Within GGA-PBE, ScNbTe2 in P-3m1 is found to have a unit-cell parameter a of 3.714 Å, a unit cell dimension c of 7.659 Å, a ρ_calc of 7.133 g/cc and an average nearest-neighbor distance of 2.858 Å.
Within GGA-PBEsol, MnCoPdNi in No. 25 is found to have a unit-cell parameter a of 2.635 Å, a unit cell dimension b of 3.557 Å, a unit cell dimension c of 5.200 Å, a ρ_calc of 9.506 g/cc, an average nearest-neighbor distance of 2.460 Å and a distance from manganese to the closest atom in its first coordination shell of 2.411 Å.